Calculated properties

Task: estimate the r²SCAN result for Eu$_{2}$Ni$_{12}$P$_{7}$ (P$\bar{6}$) (remark: metallic, and in good metals electrons carry most of the heat).
Answer: ratio of bulk to shear moduli (K/G) 2.40, longitudinal elastic wave velocity (v$_{l}$) 5.77 km s⁻¹, v$_{t}$ 2.99 km s⁻¹, Debye velocity 3.34 km s⁻¹, Debye temperature 429 K and κ$_{ph}$,min 1.2 W/(m K)

Q: What does r²SCAN give for NaPbCuF$_{6}$ (P312)?
A: The hole effective mass in the ab plane is 2.7 m_0 and the c-axis hole effective mass is 1.3 m_0.